Simulation summary

r2SCAN ΔSCF on r2SCAN+rVV10 geometries gives a surface Ni atom (bonded to H and 4 Si, and to Si of the adsorbate; 0.1 Å above the adsorbate-free surface's top heavy atom) beside reacted SiH3Cl (split into SiH3 (on Ni and Si) and Cl (on Si)) on bare (010) surface of NiSi (space group Pnma, b < a and b < c) (areal coverage of 0.89 per square nanometer) (remark: its lab check passed, but had no case like this; the thin slab distorts; the surface is metastable, as it has a lower form; other products may be lower) a Ni 2p3/2 relative binding energy (substrate line set to zero) of -0.47 eV, an initial-state part of BE(Ni 2p3/2) − BE(substrate Ni 2p3/2) of -0.46 eV and a relaxation contribution to the Ni 2p3/2 chemical shift with respect to the substrate peak of -0.01 eV.